crystal; system; theory; r(Zr–O_leaving) [Å]; modulus of the imaginary frequency ωi [cm⁻¹]; interatomic distance r(Zr-F) for the developing bond [Å]; forming bond–leaving group bond angle [degrees]
first transition state (TS1) along the pathway by which HF breaks the Zr–O bond of Zr(OH)3-OZr(OH)3 (a cluster representing ZrO2) in water; "4 further explicit waters, etchant at 1 mol/L, a path on which the metal first binds the new group; at this point: Zr-F forms"; B3LYP-D4/C-PCM; 2.007; 103; 3.030; 78